Simulation summary

Within r2SCAN meta-GGA, an O atom (bonded to 1 In and 2 Zn; 3.77 Å from the defect) at interstitial H (charge +1; as a hydroxyl; nearest metals Zn at 2.4 Å, Zn at 2.5 Å, In at 2.7 Å, In at 2.7 Å and Zn at 3.0 Å) in a-In-Zn-O (cation ratio In:Zn = 1:2) (remark: not checked against measurements; a learned potential made the glass; without the cell's charged background, about 0.2 eV higher per unit of positive charge; with the core hole its sign may differ) is found to have an initial-state O 1s binding-energy shift (relative to its element's mean in the defect-free film) of -0.58 eV and an initial-state O 1s binding-energy shift (relative to the same atom without the defect) of 0.00 eV.
Within LC-ωPBE-D3(BJ)/SMD//B3LYP-D4, the aqueous reaction with reactants SiHF2(SiH3) and S(O)2(OH)(OOH) and products H2SO4 and SiF2(OH)(SiH3) (solutes in molecular (undissociated) form, 1 M in pure water, implicit solvation only) (remark: checked against only a few measurements) is found to have a Gibbs energy of reaction at 25 °C of -480.9 kJ/mol.
Within transition-state theory on RPBE//r2SCAN+rVV10, the reaction N-SiH2(NHtBu)* + H → N-SiH(NHtBu)* + H2 (hydrogen abstraction by a radical; following N-H* + SiH2(NHtBu)2 → N-SiH2(NHtBu)* + tBuNH2; the grafted Si is bonded to one NH of the surface) on β-Si3N4(0001) with respective NH2 and NH surface densities of 6.0 and 6.0 nm⁻² (1.50 nm² supercell) (remark: not checked against measurements) is found to have a log10 of the rate of crossing the barrier in s⁻¹ (from the gas at 1 Torr, per free site, 100 °C) of 4.1, a log10 of the rate of crossing the barrier in s⁻¹ (from the gas at 1 Torr, per free site, 200 °C) of 4.4, a log10 of the rate of crossing the barrier in s⁻¹ (from the gas at 1 Torr, per free site, 300 °C) of 4.6 and a log10 of the rate of crossing the barrier in s⁻¹ (from the gas at 1 Torr, per free site, 400 °C) of 4.7.
a free-standing (101) film of 8 cation layers cut from polar orthorhombic (Pca21) HfO2 (polar axis c, with 1 H2O taken up on each face per 36 Å² cell) was studied in r2SCAN+rVV10 (remark: not checked against measurements; the bare film is only metastable; it may have no barrier to the lower form; sensitive to the arrangement of H; only metastable), where its change in ionisation energy from the bare film (from the bulk band edge, mean of both faces) equals 0.23 eV.
a bilayer of HfSSe (Se-Hf-S from the bottom) on HfSSe (S-Hf-Se from the bottom) sliding from AbC AbC to AbC BcA stacking (sites lettered from the bottom, anions in capitals) was studied in optB86b-vdW (remark: not checked against measurements; sensitive to the choice of valence shells), where its interlayer binding energy (in AbC AbC stacking) equals 22.63 meV/Å², its sliding barrier (out of AbC AbC stacking) equals 31.61 meV per unit cell, its sliding barrier per area (out of AbC AbC stacking) equals 2.711 meV/Å², its sliding barrier (out of AbC BcA stacking) equals 3.83 meV per unit cell and its peak interlayer shear stress (out of AbC AbC stacking) equals 518 MPa.
Within LAK on r2SCAN geometries, an O vacancy holding one H (charge 0; as H on metal; the missing O was bonded to 3 Ga; nearest metals Ga at 1.9 Å, Ga at 1.9 Å, Ga at 2.5 Å, Ga at 3.3 Å and Ga at 3.5 Å) in a-In-Ga-O (cation ratio In:Ga = 1:5) (remark: not checked against measurements; a learned potential made the glass; this form is never the stable one in HSE06) is found to have a standard deviation of the whole ESR pattern from In, Ga and H hyperfine splittings of 97.0 mT, a standard deviation of the whole ESR pattern from In, Ga and H hyperfine splittings (without the nucleus that adds most) of 10.3 mT and a participation ratio of the spin (as a share of a cell of about 180 atoms) of 0.033.
The Ga-La pair (Ga(Hf)–La(Hf)) in ordered Hf0.5Zr0.5O2 (space group Pc, monoclinic) (polar orthorhombic phase, Hf and Zr in alternate (001) planes, charge -1, spin 1/2, about C1 symmetry, nucleus: Zr with 7 O at 2.05 to 2.32 Å, 2.15 Å from the atom with the most spin) was studied in HSE06 hybrid DFT (remark: this charge is never the stable one; the isotropic part is numerically unsure by about 3 MHz; the isotropic part lacks core polarization), where its isotropic ⁹¹Zr hyperfine coupling a equals -7.16 MHz.
Within LDA + Kubo-Greenwood on PBEsol geometries, Ti36Si54O10 in amorphous form (static configuration from a melt quench) (remark: the same calculation in r2SCAN missed its lab check on glasses; glasses richer in Si come out far too low; not fully relaxed; a learned potential made the glass) is found to have a residual resistivity of 188 μΩ cm.